First-principles data

| Compound | Symmetry | System | Theory | Lowest photon energy hν with α ≥ 10 μm⁻¹ [eV] | R at 589 nm [%] | Refractive index at 589 nm | Extinction coefficient at 589 nm | Refractive index at 193 nm | Extinction coefficient at 193 nm |
|---|---|---|---|---|---|---|---|---|---|
| SrMg2Bi2 | I4/mmm | - | HSE06 hybrid DFT | 1.852 | 44.26 | 4.645 | 1.210 | 0.848 | 2.089 |
| tetragonal GaSb2O4Br | #123 | fixed InSb2O4Br cell | r2SCAN meta-GGA | 3.009 | 21.29 | 2.712 | 0.050 | 1.455 | 1.981 |
| cubic Cs2OsZnC6N6 | #225 | - | TASK | 5.364 | 8.313 | 1.810 | 0.000 | 1.967 | 1.263 |
| cubic TlRbHgTe | #216 | - | HSE06 hybrid DFT | 1.933 | 37.27 | 4.013 | 0.679 | 0.906 | 1.727 |